{"compound": "TiS2", "space_group": "P-3m1, trigonal", "system": "+2.25% uniaxial strain along [11-20], other dimensions held", "method": "WC", "remark": "doubtful", "DOS near EF (about ±0.2 eV) [states/eV per atom]": 0.176}
{"compound": "NbNiSi", "space_group": "F-43m, cubic", "system": "at 6 GPa", "method": "LDA", "DOS near EF (about ±0.2 eV) [states/eV per atom]": 0.868, "mean Fermi speed [10⁵ m/s]": 3.330}
{"compound": "ReMoS2Te2", "space_group": "P3m1, trigonal", "method": "PBE+SOC", "DOS near EF (about ±0.2 eV) [states/eV per atom]": 0.420}
{"compound": "CoPtB", "space_group": "Ima2, orthorhombic", "method": "r2SCAN", "DOS near EF (about ±0.2 eV) [states/eV per atom]": 0.832}
{"compound": "Ag3Cu3Sn2", "space_group": "Pm, monoclinic", "system": "+1.5% shear strain between [010] and [100]", "method": "PW91", "DOS near EF (about ±0.2 eV) [states/eV per atom]": 0.285}
{"compound": "MnIrB2P2", "space_group": "P1, triclinic", "system": "at 2 GPa", "method": "PBE", "remark": "doubtful: the cells may differ in a second way, such as a distortion that only some of them made, so their differences needn't come from the stated change", "DOS near EF (about ±0.2 eV) [states/eV per atom]": 0.149}
{"compound": "PtTl4", "space_group": "Im-3m, cubic", "system": "at 2 GPa", "method": "r2SCAN", "DOS near EF (about ±0.2 eV) [states/eV per atom]": 0.586}
{"compound": "NbMoSe4", "space_group": "P-6m2, hexagonal", "system": "+1.5% biaxial strain in the (0001) plane", "method": "GFN1-xTB (tight binding)", "remark": "doubtful: it relaxed to a cell whose proportions differ from the given one's by over 8%", "DOS near EF (about ±0.2 eV) [states/eV per atom]": 0.829, "strain energy Es [meV atom⁻¹]": 3.816, "average in-plane stress (tensile positive) [GPa]": 1.985}
{"compound": "PbSiGe2", "space_group": "P-4m2, tetragonal", "method": "WC", "DOS near EF (about ±0.2 eV) [states/eV per atom]": 0.100}
{"compound": "Cs2NaCoF6", "space_group": "Fm-3m, cubic", "method": "PBE", "DOS near EF (about ±0.2 eV) [states/eV per atom]": 0.757, "spin polarization around the Fermi energy [%]": -100, "maximum spin magnetic moment on a single atom [Bohr magnetons]": 3.008}
{"compound": "Zr5C2N3", "space_group": "R-3m, rhombohedral", "system": "+1.2% biaxial strain in the (0001) plane", "method": "PBEsol", "DOS near EF (about ±0.2 eV) [states/eV per atom]": 0.248, "strain energy Es [meV atom⁻¹]": 5.538, "average in-plane stress (tensile positive) [GPa]": 6.035}
{"compound": "ZrZn3", "space_group": "P63/mmc", "method": "PBEsol", "DOS near EF (about ±0.2 eV) [states/eV per atom]": 0.438}
{"compound": "YMnSi", "space_group": "P4/nmm, tetragonal", "method": "PBE", "DOS near EF (about ±0.2 eV) [states/eV per atom]": 0.743, "spin polarization around the Fermi energy [%]": -43.64, "maximum spin magnetic moment on a single atom [Bohr magnetons]": 2.064}
{"compound": "Ru5Rh", "space_group": "P-6m2", "method": "optB88-vdW", "DOS near EF (about ±0.2 eV) [states/eV per atom]": 0.890}
{"compound": "HfPtZr2Te8", "system": "2D slab", "method": "PBE", "DOS near EF (about ±0.2 eV) [states/eV per atom]": 0.322}
{"compound": "VSnS4", "system": "2D slab, -1% biaxial strain in its plane", "method": "r2SCAN", "DOS near EF (about ±0.2 eV) [states/eV per atom]": 0.361, "spin polarization around the Fermi energy [%]": 80.86, "maximum spin magnetic moment on a single atom [Bohr magnetons]": 1.027}
{"compound": "L10 NiZn", "space_group": "P4/mmm", "system": "+1% uniaxial strain along [110], other dimensions held", "method": "r2SCAN", "DOS near EF (about ±0.2 eV) [states/eV per atom]": 0.291}
{"compound": "Ag2Mg2CO", "space_group": "R3m, rhombohedral", "method": "r2SCAN", "DOS near EF (about ±0.2 eV) [states/eV per atom]": 0.209}
{"compound": "Co3Pd", "space_group": "Imm2, orthorhombic", "system": "-2.4% biaxial strain in the (010) plane", "method": "PBEsol", "DOS near EF (about ±0.2 eV) [states/eV per atom]": 0.892, "mean Fermi speed [10⁵ m/s]": 3.340, "spin polarization around the Fermi energy [%]": -69.56, "maximum spin magnetic moment on a single atom [Bohr magnetons]": 1.718, "strain energy Es [meV atom⁻¹]": 21.64, "average in-plane stress (tensile positive) [GPa]": -13.04}
{"compound": "PtPd2CoSi4", "space_group": "Pm", "method": "LDA", "DOS near EF (about ±0.2 eV) [states/eV per atom]": 0.236}
{"compound": "Co2PdNi2", "space_group": "R-3m", "system": "+1% biaxial strain in the (0001) plane", "method": "PBE", "DOS near EF (about ±0.2 eV) [states/eV per atom]": 1.246, "spin polarization around the Fermi energy [%]": -74.59, "maximum spin magnetic moment on a single atom [Bohr magnetons]": 1.799}
{"compound": "MoReTe4", "system": "2D slab, +2.4% uniaxial strain along a shortest lattice vector", "method": "PBEsol", "DOS near EF (about ±0.2 eV) [states/eV per atom]": 0.393, "strain energy Es [meV atom⁻¹]": 5.038, "in-plane uniaxial stress (+ tensile, − compressive) [N/m]": 1.976}
{"compound": "Cu3Au-type Pt3Zn", "system": "+2% uniaxial strain along [001]", "method": "PBEsol", "DOS near EF (about ±0.2 eV) [states/eV per atom]": 0.902, "strain energy Es [meV atom⁻¹]": 2.395, "uniaxial stress (tension positive) [GPa]": 2.974}
{"compound": "Au", "space_group": "Fm-3m", "method": "r2SCAN", "DOS near EF (about ±0.2 eV) [states/eV per atom]": 0.269, "mean Fermi speed [10⁵ m/s]": 14.19}
{"compound": "ordered Hf0.5Ti0.5C", "space_group": "R-3m, rhombohedral", "method": "LDA", "DOS near EF (about ±0.2 eV) [states/eV per atom]": 0.155, "mean Fermi speed [10⁵ m/s]": 5.598}
{"compound": "HfSi3C2Ge2", "space_group": "P3m1, trigonal", "system": "at 8 GPa", "method": "SCAN", "DOS near EF (about ±0.2 eV) [states/eV per atom]": 0.241}
{"compound": "BaVO2S", "space_group": "Pmm2, orthorhombic", "system": "+0.75% uniaxial strain along [010]", "method": "PBEsol", "DOS near EF (about ±0.2 eV) [states/eV per atom]": 0.421, "spin polarization around the Fermi energy [%]": 76.27, "maximum spin magnetic moment on a single atom [Bohr magnetons]": 0.718}
{"compound": "WP2", "space_group": "C2/m, monoclinic", "system": "+2% biaxial strain in the (100) plane", "method": "PBEsol", "DOS near EF (about ±0.2 eV) [states/eV per atom]": 0.271, "strain energy Es [meV atom⁻¹]": 13.79, "average in-plane stress (tensile positive) [GPa]": 7.489}
{"compound": "B2NAs", "space_group": "Cm", "method": "LDA", "DOS near EF (about ±0.2 eV) [states/eV per atom]": 0.179, "mean Fermi speed [10⁵ m/s]": 5.251}
{"compound": "Nb3Se4S2", "system": "2D slab", "method": "r2SCAN", "DOS near EF (about ±0.2 eV) [states/eV per atom]": 0.571}
{"compound": "NiAs-type MoN", "space_group": "P63/mmc", "system": "-2.4% biaxial strain in the (10-10) plane", "method": "r2SCAN", "DOS near EF (about ±0.2 eV) [states/eV per atom]": 0.430, "mean Fermi speed [10⁵ m/s]": 7.445}
{"compound": "TiGeSi", "space_group": "F222, orthorhombic", "system": "+3% uniaxial strain along [100], other dimensions held", "method": "PBE", "DOS near EF (about ±0.2 eV) [states/eV per atom]": 0.356}